Simulation summary

PBEsol predicts that silver aluminium diselenide (space group P3m1) (uniaxial ε_[1$\bar{1}$00] = +1.5%, ε$_{⊥}$ = 0) has a lowest zone-centre optic mode frequency (negative when imaginary) of 49.34 cm⁻¹. r2SCAN gives CuPtAg4 (space group C2/m) a lowest zone-centre optic mode frequency (negative when imaginary) of 59.89 cm⁻¹. r2SCAN gives Ca2AlNO2 (space group Cmc21) a lowest zone-centre optic mode frequency (negative when imaginary) of 103.4 cm⁻¹, a mean electronic dielectric constant ε$_{∞}$ of 3.593 and a directionally averaged long-wavelength refractive index of 1.895. PBEsol gives Al$_{2}$PSb (space group R3m) (4 GPa) a lowest zone-centre optic mode frequency (negative when imaginary) of 34.00 cm⁻¹, a lattice thermal conductivity at room temperature, averaged over x, y and z of 13.68 W/m-K, a κ$_{ph}$(300 K) perpendicular to the c axis of 17.26 W/m-K and a lattice thermal conductivity (κ$_{xx}$ + κ$_{yy}$ + κ$_{zz}$)/3 at room temperature with one isotope per element of 13.79 W/m-K. SevenNet-l3i5+D3(BJ) (machine-learned potential) predicts that GaAsSiSe (space group P3m1) has a lowest zone-centre optic mode frequency (negative when imaginary) of 54.64 cm⁻¹. r2SCAN gives Sr$_{2}$Mg$_{2}$HfScAu$_{4}$ (space group C222) (constrained to the Sr$_{2}$Mg$_{2}$HfScPt$_{4}$ lattice) a lowest zone-centre optic mode frequency (negative when imaginary) of 55.44 cm⁻¹. MACE-MPA-0 (machine-learned potential) gives CeAg2CsCl6 (space group R3, #146) (keeping the CsNa2CeCl6 lattice) a lowest zone-centre optic mode frequency (negative when imaginary) of -48.18 cm⁻¹. PBEsol gives HfWSn (space group I4/mmm) a lowest zone-centre optic mode frequency (negative when imaginary) of 66.08 cm⁻¹.